Q: What does a learned potential, on a structure that the potential relaxed and DFT didn't give for rhombohedral MnHfO₃ (R-3)?
A: The mean atomic volume of the structure optimised with a machine-learned potential and not with DFT is 12.10 Å³ per atom, the E_f (MLIP energy and geometry, not DFT-relaxed) is -3.125 eV atom⁻¹ and the MLIP energy above competing phases (MLIP-relaxed structure, no DFT relaxation) is 34 meV per atom.

Q: What does r²SCAN with spin-orbit coupling in second variation give for TaFeSn4 (P4/nbm)?
A: The μ_orb of the most magnetic atom (r2SCAN) is 0.104 Bohr magnetons.

Q: What does r²SCAN give for rhombohedral Mn₂AlC (R-3m)?
A: The elastic shear modulus is 106 GPa and the modulus of elasticity is 263 GPa.

Task: estimate the r²SCAN result for Th5Pt4Cd (Pbam).
Answer: E_form -1.0 eV atom⁻¹

Q: What does r²SCAN give for tetragonal WFe₄Be₂Si (I4/mcm)?
A: The volume is 11 Å³ per atom.

Task: estimate the r²SCAN result for P2O5 (C2221).
Answer: high-frequency dielectric constant ε∞ (r2SCAN) 2.31

Task: estimate the r²SCAN+rVV10 result for monoclinic CoAu₂Mo₂Te₅ (P2₁/m).
Answer: E_form -0.1 eV atom⁻¹

Task: estimate the r²SCAN+rVV10 result for Ir2SiO7 (P2221).
Answer: E_form -1.4 eV atom⁻¹

Q: What does r²SCAN give for tetragonal Mn₅Fe₂S₈ (I4/mmm) (remark: the magnetic order is undecided)?
A: The largest local moment is 4.24 Bohr magnetons, the magnetization is 0.58 T, the unsigned degree of spin polarisation at EF is 97 % and the energy of the lowest non-ferromagnetic order relative to the ferromagnetic state is -73 meV per magnetic atom.

Q: What does r²SCAN give for La3Sc2AlO9 (P-3c1)?
A: The magnetization M is 0.0 μ_B/atom.

Task: estimate the r²SCAN+rVV10 result for orthorhombic SrC₂ (Cmce).
Answer: calculated VBM–CBM gap 2.0 eV

Q: What does r²SCAN give for ThMn2GaSi (I4mm)?
A: The energy above the convex hull of competing phases is 22 meV per atom and the total DOS at the Fermi energy is 0.51 per eV per atom.

Q: What does r²SCAN give for the (0001) surface of Mn3Si (P63/mmc)?
A: The workfunction is 4.4 eV.

Q: What does r²SCAN+rVV10 give for rhombohedral SrSnGe₃ (R-3m)?
A: The density is 5.28 g/cm³, the energy above the convex hull of competing phases is 77 meV per atom, the cohesive energy is 3.81 eV atom⁻¹ and the total DOS at the Fermi energy is 0.10 per eV per atom.

Q: What does r²SCAN give for Ga4O5 (R-3m)?
A: The density is 5.68 g/cm³, the energy above the convex hull of competing phases is 181 meV per atom and the cohesive energy is 4.61 eV atom⁻¹.

Q: What does r²SCAN give for cubic PoO₂ (Fm-3m)?
A: The bulk modulus is 185 GPa.